Calculated properties

Q: What does RPBE ΔSCF on r2SCAN+rVV10 geometries give for an F atom (bonded to C, and to Ru of the surface) of intact adsorbed CF2 on bare Ru(0001) (coverage 0.99 per nm²) (remark: its lab check passed, but had no case like this)?
A: The EB(F 1s) (EF = 0, calibrated to one experimental line) is 685.07 eV.

Q: What does PBE0-D3(BJ)//ωB97X-D3(BJ) give for the gas-phase dissociative ionization e⁻ + nacnac → CH3NCCHC(CH3)NCH3⁺ + CH3 + 2 e⁻ (parent molecule: the neutral radical of the N,N'-dimethyl-2,4-pentanediiminato ligand) (remark: not checked against measurements)?
A: The thermodynamic energy threshold E_thr at 0 K is 8.99 eV.